[DFT-r2SCAN] monoclinic hafnia (No. 14), H_i–H_i pair, μ_tot(q = -1) = 1 μB, μ_tot(q = -2) = 0 μB, q = -1 in a metastable atomic configuration (remark: one charge is never the lowest (negative U); it has rearranged away from the named sites; the pair isn't bound at some charges): configuration coordinate displacement ΔQ for the -1/-2 transition = 3.65 amu^½ Å, max. atomic displacement, -1/-2 = 0.49 angstrom
[DD-r2SCAN] beta-Si3N4 (P63/m), As on N's site, on the N site with 3 Si neighbours at a mean 1.74 Å, net spin 1 μB at charge -1 and 0 μB at charge -2, in a metastable form at charge -1 (remark: one charge is never the lowest (negative U)): configuration coordinate displacement ΔQ for the -1/-2 transition = 2.13 amu^½ Å, max. atomic displacement, -1/-2 = 0.32 angstrom
[DFT-r2SCAN] wurtzite gallium(III) nitride, Ga_N, total magnetization (μB): 2 for q = 0, 1 for q = -1: configuration coordinate displacement ΔQ for the 0/-1 transition = 1.75 amu^½ Å, max. atomic displacement, 0/-1 = 0.10 angstrom
[DFT-r2SCAN] sapphire (aluminum oxide), Fe_Al, μ_tot(q = +1) = 4 μB, μ_tot(q = 0) = 5 μB, q = +1 in a metastable atomic configuration: configuration coordinate displacement ΔQ for the +1/0 transition = 1.36 amu^½ Å, max. atomic displacement, +1/0 = 0.13 angstrom
[HISS] diamond cubic Si (Fd-3m), S on Si's site next to interstitial Cl, net spin 0 μB at charge +1 and 1 μB at charge 0 (remark: it has rearranged away from the named sites): configuration coordinate displacement ΔQ for the +1/0 transition = 6.87 amu^½ Å, max. atomic displacement, +1/0 = 0.76 angstrom
[DFT-HSE06] low quartz (silicon dioxide), Ir_Si, μ_tot(q = 0) = 3 μB, μ_tot(q = -1) = 2 μB, q = -1 in a metastable atomic configuration: configuration coordinate displacement ΔQ for the 0/-1 transition = 4.00 amu^½ Å, max. atomic displacement, 0/-1 = 0.51 angstrom
[DD-r2SCAN] 4H-silicon carbide (No. 186), Au_Si, at a hexagonal (h) Si lattice site, total spin moment 2 μB in the +1 charge state and 3 μB in the 0 charge state: configuration coordinate displacement ΔQ for the +1/0 transition = 0.62 amu^½ Å, max. atomic displacement, +1/0 = 0.05 angstrom
[DD-r2SCAN] IGZO (No. 10), V_In–V_O pair, cation-ordered, In site with 6 O neighbours (mean 2.19 Å) and O site with 3 In + 1 Zn neighbours (mean 2.12 Å), moment 1 μB in charge state +2 and 2 μB in charge state +1, metastable configuration at charge +2 (remark: may be a broken-symmetry spin state; one charge is never the lowest (negative U)): configuration coordinate displacement ΔQ for the +2/+1 transition = 2.99 amu^½ Å, max. atomic displacement, +2/+1 = 0.14 angstrom